At the r2SCAN+rVV10 level, an O atom (bonded to C; O-C 1.15 Å; one of 2 alike) of intact adsorbed Co(CO)3(NO) on clean (110)-oriented NiAl surface (1.08 nm⁻² coverage) shows a height above the topmost non-hydrogen atom of the adsorbate-free surface of 3.2 Å.
According to r2SCAN on r2SCAN+rVV10 geometries, a substrate-free Hf₀.₅Zr₀.₅O₂ film 6 cation layers thick, cut parallel to the (010) plane of the monoclinic P21/c crystal (Hf/Zr in alternate layers, double-sided adsorption, 2 HCl per side, cell area 27 Å²) (remark: not checked against measurements; sensitive to the arrangement of H) has an unsigned vacuum potential jump ΔV_vac between opposite faces of 0.01 eV.
At the ωB97M-V/C-PCM//B3LYP-D4 with no outer waters level, the aqueous half-reaction [VOCl2(OH)(H2O)2] + H⁺ + e⁻ ⇌ [VOCl2(H2O)3] (remark: the same calculation in ωB97M-V/SMD missed its lab check) shows a standard potential E° vs. SHE of 1.48 V.
According to detailed balance with unit sticking on r2SCAN+rVV10//rev-vdW-DF2, CH₃NH₂(ads) on Mo(321) (remark: the same calculation in rev-vdW-DF2 missed its lab check on binding energies) has a log10 k_des(200 °C) in s⁻¹ of 1.2, a log10 k_des(300 °C) in s⁻¹ of 3.7 and a log10 k_des(400 °C) in s⁻¹ of 5.5.
At the RPBE on r2SCAN geometries level, substitutional Ir on the Ru site in amorphous Ru₃₇Ta₃₇N₂₆ (site-averaged) (remark: not checked against measurements; a learned potential made the glass; only 2 sites gave a value; sites were chosen for an easy hop of the host's atom) shows a vacancy-mediated migration barrier into an adjacent Ru vacancy of 1.55 eV.
According to PBE0-D3(BJ)//ωB97X-D3(BJ), the product complex of the gas-phase abstraction PtF6 + H → PtF5 + HF (doublet) (remark: not checked against measurements; strong spin-orbit coupling is left out) has a ΔH(298 K) relative to separated reactants of -438.3 kJ mol⁻¹.
At the PW6B95-D3(BJ)//ωB97X-D3(BJ) level, the reactant complex of the gas-phase reaction Si(CH3)3(N(CH3)2) + cyclo[OSiH2OSiH2OSiH2OSiH2] → Si(CH3)3(OSiH2OSiH2OSiH2OSiH2N(CH3)2) (singlet; second reactant: a molecular model of a siloxane ring of four Si; surface modeled: silica) (remark: not checked against measurements) shows a ΔH(298 K) relative to separated reactants of -21.4 kJ mol⁻¹.
According to ωB97X-D3(BJ), the gas-phase reaction Ru(C2H5)Cp(CO)2 + HOSiH2OSiH2OH → Ru(OSiH2OSiH2OH)Cp(CO)2 + C2H6 (second reactant: a molecular model of a pair of neighbouring silanols; surface modeled: silica) has a S(TS) − ΣS(isolated starting reactants) at 298 K and 1 bar for step 2 of 2 on the singlet path of -201.1 J/(mol K) and a ΔE_ZPE (separated reactants → transition state of singlet step 2 of 2) of 1.1 kJ mol⁻¹.
According to LAK with a full core hole on r2SCAN geometries, an O atom (neighbours In at 2.16 Å (which has 5 O), In at 2.17 Å (6 O), In at 2.20 Å (6 O), In at 2.26 Å (6 O)) in amorphous mixed oxide of indium, gallium and zinc in the atomic proportions 4:2:3 (sample 2, generated by quenching, no defect introduced, smeared by 1 eV, energy axis anchored to the peak position measured for ZnO) (remark: not checked against measurements; a learned potential made the glass) has an O K-edge absorption cross section at the 1st of 2 peaks of 0.93 Mb and a σ_abs at O K-edge peak 2 of 2 of 0.78 Mb.
At the binary-encounter-Bethe (BEB) theory on Hartree-Fock orbitals with an ωB97M-V threshold level, gaseous MoF5(OH) (name: pentafluoro(hydroxo)molybdenum) (remark: not checked against measurements; Hartree-Fock's electronic state may differ from DFT's) shows a σ_ion (total, electron impact, 200 eV) of 8.74 Å², a σ_ion (total, electron impact, 500 eV) of 5.93 Å² and a σ_ion (total, electron impact, 1000 eV) of 3.82 Å².
At the PBEsol level, perovskite-phase SrTiO₃ with Ca occupying 1 of the Sr sites in 8 formula units (stress-free, space group P1, pseudocubic axes a ≤ b ≤ c, single domain at 0 K and fixed strain) (remark: the same calculation in r2SCAN+rVV10 missed its lab check; a very soft mode makes the permittivity uncertain along one axis; functionals disagree on whether it's polar; the cell is polar, so this may be a frozen ferroelectric's response; omits the quantum motion that keeps real SrTiO3 non-polar) shows an orientationally averaged static dielectric constant of 420, a static κ along the a axis of 237, a zero-frequency dielectric constant for E ∥ b of 225 and a static k value in the c direction of 800.
At the scalar-relativistic CCSD(T) level, an isolated pair of neutral Ne and Re atoms (lowest electronic state found, relative to the separate atoms) (remark: not checked against measurements) shows an interatomic potential at 0.25 Å of 7168.4 eV, an interatomic potential at 0.3 Å of 4595.2 eV, an interatomic potential at 0.6 Å of 595.3 eV, an interatomic potential at 0.7 Å of 335.9 eV and an interatomic potential at 0.8 Å of 199.7 eV.